compound & space group & case & theory & result \\
\hline
Cs2Li2As & P-3m1 & - & r2SCAN meta-GGA & difference in %R between polarizations (λ = 633 nm) 7 points \\
Y$_{3}$InN & No. 221 & - & r2SCAN meta-GGA & difference in %R between polarizations (λ = 633 nm) 0 points \\
CaY3Se4 & I4/mmm & - & r2SCAN+rVV10 & difference in %R between polarizations (λ = 633 nm) 5 points; color coordinate difference a* − b* -43.7 \\
Y$_{2}$MgS$_{3}$ & No. 164 & - & r2SCAN meta-GGA & difference in %R between polarizations (λ = 633 nm) 16 points; mean interband contribution to Im ε between 800 and 2500 nm 7.7; average 700–1350 nm optical absorption per particle volume for a small spherical nanoparticle in water 13.2 μm² per μm³; average 400–700 nm optical absorption per particle volume for a small spherical nanoparticle in water 38.3 μm² per μm³ \\
HfTi$_{2}$N$_{3}$ & No. 71 & - & r2SCAN meta-GGA & difference in %R between polarizations (λ = 633 nm) 9 points; mean interband contribution to Im ε between 800 and 2500 nm 20.8; average 700–1350 nm optical absorption per particle volume for a small spherical nanoparticle in water 1.8 μm² per μm³; average 400–700 nm optical absorption per particle volume for a small spherical nanoparticle in water 47.3 μm² per μm³ \\
Ba$_{3}$CrS$_{5}$ & No. 193 & - & r2SCAN meta-GGA & difference in %R between polarizations (λ = 633 nm) 14 points; mean interband contribution to Im ε between 800 and 2500 nm 0.2; average 700–1350 nm optical absorption per particle volume for a small spherical nanoparticle in water 10.4 μm² per μm³; average 400–700 nm optical absorption per particle volume for a small spherical nanoparticle in water 5.9 μm² per μm³ \\
MgHf$_{3}$N$_{4}$ & No. 221 & wavelength: 633, thickness: 10 & GGA-PBEsol & difference in %R between polarizations (λ = 633 nm) 0 points; average 400–700 nm optical absorption per particle volume for a small spherical nanoparticle in water 34.9 μm² per μm³; average 700–1350 nm optical absorption per particle volume for a small spherical nanoparticle in water 10.6 μm² per μm³; mean interband contribution to Im ε between 800 and 2500 nm 0.5 \\
Ta$_{2}$NbWS$_{8}$ & No. 44 & - & r2SCAN meta-GGA & difference in %R between polarizations (λ = 633 nm) 8 points \\
HfTe2 & P-3m1 & - & r2SCAN meta-GGA & difference in %R between polarizations (λ = 633 nm) 34 points; mean interband contribution to Im ε between 800 and 2500 nm 11.1; average 700–1350 nm optical absorption per particle volume for a small spherical nanoparticle in water 3.4 μm² per μm³; average 400–700 nm optical absorption per particle volume for a small spherical nanoparticle in water 19.9 μm² per μm³ \\
LiCu$_{2}$Ge & No. 225 & - & r2SCAN meta-GGA & difference in %R between polarizations (λ = 633 nm) 0 points; color coordinate difference a* − b* 66.6 \\
Li$_{3}$F$_{2}$ & No. 166 & - & r2SCAN+rVV10 & difference in %R between polarizations (λ = 633 nm) 88 points \\
ZrTi7N8 & Fm-3m & - & r2SCAN meta-GGA & difference in %R between polarizations (λ = 633 nm) 0 points; mean interband contribution to Im ε between 800 and 2500 nm 8.1; average 700–1350 nm optical absorption per particle volume for a small spherical nanoparticle in water 1.39 μm² per μm³; average 400–700 nm optical absorption per particle volume for a small spherical nanoparticle in water 46.4 μm² per μm³ \\